Simulation summary

Ca3GeN3 in R-3 was studied in r2SCAN, where its modulus of elasticity in shear equals 56 GPa and its Young's modulus of elasticity equals 137 GPa.
Within HSE06, Ca3Si2As4 in P21/c is found to have a calculated E$_{g}$ of 1.43 eV.
Within r2SCAN, intermetallic VCo in Pm$\bar{3}$m is found to have a largest atomic magnetic moment of 1.56 Bohr magnetons, a J$_{s}$ of 0.95 T, an absolute value of the spin polarization at E$_{F}$ of 63 % and a lowest energy among non-FM spin configurations, referenced to FM of 77 meV per magnetic atom.
Within r2SCAN+rVV10, arsenic(V) fluoride(10$\bar{1}$3) in P6$_{3}$/mmc is found to have a surface energy per unit area of 0.14 J/m^2.
intermetallic MnNi$_{4}$ in Cmmm was studied in r2SCAN, where its mass density equals 8.71 g/cc, its E$_{hull}$ (compound itself excluded from the hull) equals 2 meV/atom, its crystal binding energy relative to isolated atoms equals 4.53 eV/atom and its total density of states (TDOS) at E$_{F}$ equals 0.56 per eV per atom.
Within r2SCAN, bismuth sesquioxide(11$\bar{2}$2) in P$\bar{3}$m1 (remark: perhaps lowered by a distortion) is found to have a surface energy per unit area of 0.23 J/m^2.
Within HSE06, InZnAsS in R3m is found to have a calculated direct band gap of 0.92 eV and a calculated band gap with SOC of 0.79 eV.
BaGa2Te4 in I422 was studied in r2SCAN+rVV10, where its modulus of elasticity in shear equals 17 GPa and its Young's modulus of elasticity equals 41 GPa.
Within HSE06 with independent particles, CdBaPF in P4/nmm (wavelength: 589) is found to have a HSE06 high-frequency dielectric constant in the independent-particle approximation of 6.53.
Within the RPA on formation and cohesion (on r2SCAN's orbitals), Na$_{6}$OTe$_{2}$ in P$\bar{3}$m1 is found to have a RPA cohesive energy of 2.67 eV/atom and an E$_{f}$ (RPA) of -1.23 eV/atom.
Within r2SCAN, ε1-tricopper germanide(011) is found to have a work function φ of 4.56 eV. Experiment gives Cu3Ge (Pmmn) a work function of 4.47 eV (epitaxial film on sapphire, average value, Kelvin probe force microscopy).
Within r2SCAN, intermetallic LaNi in Cmcm is found to have a magnetic moment per atom of 0.00 μB per atom.
Within r2SCAN+rVV10, the tin selenide Sn$_{3}$Se$_{4}$ in C2/m is found to have a mass density of 5.89 g/cc, an E$_{hull}$ (compound itself excluded from the hull) of 45 meV/atom, a crystal binding energy relative to isolated atoms of 3.42 eV/atom and a total density of states (TDOS) at E$_{F}$ of 0.35 per eV per atom.
Within r2SCAN, intermetallic Ta$_{5}$Mn$_{3}$ in P4/mmm is found to have a bulk modulus K of 240 GPa.
Within r2SCAN, Ag2Au3 in P4/m is found to have a mass density of 15.41 g/cc, an E$_{hull}$ (compound itself excluded from the hull) of 0 meV/atom, a crystal binding energy relative to isolated atoms of 3.27 eV/atom and a total density of states (TDOS) at E$_{F}$ of 0.25 per eV per atom.
FeCo2Al4 in I4/mmm was studied in r2SCAN, where its largest atomic magnetic moment equals 1.49 Bohr magnetons, its J$_{s}$ equals 0.028 T and its absolute value of the spin polarization at E$_{F}$ equals 48 %.